Within MACE-MPA-0 (machine-learned potential), Zr₄NiGa in P4/mcc, No. 124 is found to have a VRH shear modulus G of 35.01 GPa, a polycrystalline Young's modulus (Hill) of 94.79 GPa, a stiffness matrix element C11 of 156.7 GPa, a stiffness matrix element C12 of 100.6 GPa, a stiffness matrix element C13 of 78.75 GPa and a stiffness matrix element C33 of 146.5 GPa.
Within r2SCAN, CrMn₂Ni in Fm3̄m, No. 225 (remark: doubtful) is found to have a VRH shear modulus G of 55.29 GPa, a polycrystalline Young's modulus (Hill) of 145.8 GPa, a stiffness matrix element C11 of 174.1 GPa, a stiffness matrix element C12 of 113.2 GPa, a stiffness matrix element C44 of 82.35 GPa and a VRH Poisson's ratio of 0.318.
Nb2IrRh in P4/mmm was studied in SevenNet-l3i5 (machine-learned potential), where its VRH shear modulus G equals 50.43 GPa, its polycrystalline Young's modulus (Hill) equals 141.6 GPa, its stiffness matrix element C11 equals 286.9 GPa, its stiffness matrix element C12 equals 216.6 GPa, its stiffness matrix element C13 equals 227.0 GPa and its stiffness matrix element C33 equals 311.4 GPa.
Within PBEsol, ordered Ga₂Se₀.₅S₁.₅Te in Cm, No. 8 is found to have a VRH shear modulus G of 18.99 GPa, a polycrystalline Young's modulus (Hill) of 46.13 GPa, a largest normal-mode wavenumber at the simulation cell's Brillouin-zone center of 363.2 cm⁻¹, a ΔH_mix relative to Ga₂Se₂Te (I41md) and Ga₂S₂Te (I41md) of 0.342 meV per atom, a VRH Poisson's ratio of 0.214 and a longitudinal acoustic velocity (polycrystalline average) of 3.387 km s⁻¹.
RaCd₂As₂ in P3̄m1, No. 164 was studied in PBEsol, where its VRH shear modulus G equals 26.49 GPa, its polycrystalline Young's modulus (Hill) equals 67.54 GPa, its stiffness matrix element C11 equals 92.01 GPa, its stiffness matrix element C12 equals 29.51 GPa, its stiffness matrix element C13 equals 29.82 GPa and its stiffness matrix element C33 equals 88.16 GPa.
Within MACE-MPA-0 (machine-learned potential), MgZn₆O₇ in R3m, No. 160 is found to have a VRH shear modulus G of 42.77 GPa, a polycrystalline Young's modulus (Hill) of 115.4 GPa, a stiffness matrix element C11 of 202.3 GPa, a stiffness matrix element C12 of 98.57 GPa, a stiffness matrix element C13 of 83.20 GPa and a stiffness matrix element C33 of 215.2 GPa.
Within PET-OMat-S+D3(BJ) (machine-learned potential), YHBrI in R3m, No. 160 is found to have a VRH shear modulus G of 17.91 GPa, a polycrystalline Young's modulus (Hill) of 44.93 GPa, a stiffness matrix element C11 of 97.93 GPa, a stiffness matrix element C12 of 22.03 GPa, a stiffness matrix element C13 of 5.76 GPa and a stiffness matrix element C33 of 41.38 GPa.
GaTeSiAs in P3m1, No. 156 was studied in SevenNet-0+D3(BJ) (machine-learned potential) (remark: doubtful: it relaxed to a cell whose proportions differ from the given one's by over 8%), where its VRH shear modulus G equals 10.04 GPa, its polycrystalline Young's modulus (Hill) equals 27.33 GPa, its stiffness matrix element C11 equals 73.92 GPa, its stiffness matrix element C12 equals 34.95 GPa, its stiffness matrix element C13 equals 19.65 GPa and its stiffness matrix element C33 equals 32.90 GPa.
Within PBEsol, Mn2HfWO8 in Cmmm (remark: not the ground state) is found to have a VRH shear modulus G of 75.80 GPa, a polycrystalline Young's modulus (Hill) of 194.7 GPa, a largest local magnetic moment (spin contribution) of 3.300 Bohr magnetons, a VRH Poisson's ratio of 0.284, a longitudinal acoustic velocity (polycrystalline average) of 5.839 km s⁻¹ and a polycrystalline shear wave velocity of 3.206 km s⁻¹.
Within SevenNet-l3i5 (machine-learned potential), Mn₃Ga₂Al₂ in C2/m, No. 12 is found to have a VRH shear modulus G of 30.50 GPa, a polycrystalline Young's modulus (Hill) of 83.21 GPa, a VRH Poisson's ratio of 0.364, a longitudinal acoustic velocity (polycrystalline average) of 4.764 km s⁻¹, a polycrystalline shear wave velocity of 2.203 km s⁻¹ and an elastic Debye temperature θD of 310.1 K.
Within PET-OMat-S (machine-learned potential), FeCuAl in P4/nmm is found to have a VRH shear modulus G of 62.04 GPa, a polycrystalline Young's modulus (Hill) of 160.0 GPa, a stiffness matrix element C11 of 153.4 GPa, a stiffness matrix element C12 of 108.8 GPa, a stiffness matrix element C13 of 108.3 GPa and a stiffness matrix element C33 of 187.8 GPa.
Pt₂NiGe₄ in R3̄m, No. 166 was studied in MACE-MPA-0 (machine-learned potential), where its VRH shear modulus G equals 33.42 GPa, its polycrystalline Young's modulus (Hill) equals 91.63 GPa, its stiffness matrix element C11 equals 140.3 GPa, its stiffness matrix element C12 equals 97.73 GPa, its stiffness matrix element C13 equals 92.74 GPa and its stiffness matrix element C33 equals 244.6 GPa.